First-principles data

Formula & System & Method & Remark & Result \\
\hline
1L InSe on a TiN(100) electrode & - & r²SCAN+rVV10 & - & unrelaxed W_sep 0.553 J m-2; height of the monolayer above the substrate surface 3.034 Å; contact work function 2.859 eV; sheet-induced vacuum level shift 1.167 eV \\
Al3Re/a-HfSiO4 & - & DFT (r2SCAN) & a learned potential made the glass; this method failed a lab check: effective work function on HfO₂ & effective work function (EWF) 4.041 eV \\
TaFe2Te2 in bilayer form & - & r²SCAN+rVV10 & - & interfacial normal stiffness 54.0 GPa/nm; z_min(upper-layer nuclei) − z_max(lower-layer nuclei) 3.403 Å \\
junction between AlGaN (Al content 62.5%) and AlGaN (Al content 43.75%), strained to GaN (0001) & - & HSE06 + spin-orbit coupling & this method failed a lab check: barrier for holes & valence band step from Al0.4375Ga0.5625N to Al0.625Ga0.375N -0.055 eV \\
a-Si0.7La0.3O1.85 gate dielectric on 1L WS2 & - & dielectric-dependent PBE0 & a learned potential made the glass; this method failed its lab check & calculated dielectric film band gap (Eg) 7.901 eV \\
crystalline Ti3ZrN4/a-ZrO2, with 4.5 O/nm² at the interface & - & r²SCAN with HSE06 band edges & a learned potential made the glass; doubtful & hole Schottky barrier 3.512 eV \\
WSeS/In2Se3-oct bilayer & - & r²SCAN+rVV10 with HSE06 band edges & this method failed a lab check: barrier for holes & valence band step from WSeS to In2Se3-oct -0.867 eV \\
Fd-3m LiZn(111) on P-3m1 BaMg2As2(0001) & - & r²SCAN+rVV10 & this method failed a lab check: work of separation & separation work 1.26 J m-2 \\
largely disordered RhTi/a-ZrO2 & - & DFT (r2SCAN) & a learned potential made the glass; this method failed its lab check & effective work function (EWF) 3.701 eV \\
crystalline AuW/a-HfO2, with 2 O/nm² at the interface & - & DFT (r2SCAN) & a learned potential made the glass & metal work function after separation from the dielectric 5.566 eV; rigid work of separation 3.094 J m-2 \\
cubic TaIr3(100) deposited on orthorhombic Ag2O3(010) & - & r²SCAN+rVV10 & this method failed a lab check: work of separation & separation work 7.45 J m-2 \\
Ge→S substitution at the NiGe(010)/Ge(001) junction interface & 1.55×10¹⁴ per cm² & hybrid DFT (HSE06) & a coarse k-mesh; an idealized interface; the same calculation in r2SCAN failed its lab check & change in the conduction-band Schottky barrier with dopant segregation (doped − undoped) 0.00 eV \\
rhombohedral Sb(0001) deposited on hexagonal Zr(0001) & - & r²SCAN+rVV10 & - & separation work 1.74 J m-2; closest atomic contact across the interface 2.84 Å; contact potential difference V_CPD -0.23 eV \\
film of Rh2Ge on CdSe(000-1) & - & r²SCAN with HSE06 band edges & this method failed a lab check: a barrier's change between two contacts on one III–V crystal; this method failed a lab check: a barrier's change between two nitrides or other such compounds on Si or Ge & electron Schottky barrier -0.11 eV; hole Schottky barrier 1.53 eV \\
YRh on Si(001) & - & DFT (r2SCAN) & - & energy per unit interface area -0.45 J m-2 \\
orthorhombic GeSe(100) deposited on orthorhombic Si2N2O(110) & - & r²SCAN+rVV10 & - & separation work 1.02 J m-2; closest atomic contact across the interface 1.91 Å; interfacial dipole energy -0.69 eV \\
film of Ti2N on Si(110) & - & r²SCAN with HSE06 band edges & this method failed its lab check & electron Schottky barrier 0.48 eV; hole Schottky barrier 0.64 eV \\
a-Zn0.9Sr0.1O gate dielectric on GaN & - & dielectric-dependent PBE0 & a learned potential made the glass & calculated dielectric film band gap (Eg) 3.218 eV \\
tetragonal Na2HgO2(001)/tetragonal Ba2HfS4(001) heterojunction & - & r²SCAN+rVV10 with HSE06 band edges & - & valence band step from Ba2HfS4 to Na2HgO2 -0.96 eV; conduction band step from Ba2HfS4 to Na2HgO2 0.21 eV \\
body-centered cubic Na(100) deposited on cubic AlP(110) & - & r²SCAN+rVV10 & this method failed a lab check: work of separation & separation work 0.84 J m-2 \\
tetragonal AgAlS2(101)/tetragonal ZnP2(001) heterojunction & - & r²SCAN+rVV10 with HSE06 band edges & - & valence band step from ZnP2 to AgAlS2 -0.48 eV; conduction band step from ZnP2 to AgAlS2 0.59 eV \\
Im-3m Nb(100) on Fd-3m Lu2Ti2O7(100) & - & r²SCAN+rVV10 & this method failed a lab check: work of separation & separation work 1.89 J m-2 \\
orthorhombic Hf3AlN(001) deposited on tetragonal NbPd3(112) & - & r²SCAN+rVV10 & - & separation work 3.91 J m-2; closest atomic contact across the interface 2.40 Å; contact potential difference V_CPD -0.89 eV \\
C2/c Al2Ge2O7(11-1) on Pnma YCuS2(100) & - & r²SCAN+rVV10 & - & separation work 0.87 J m-2; closest atomic contact across the interface 2.27 Å; interfacial dipole energy 0.09 eV \\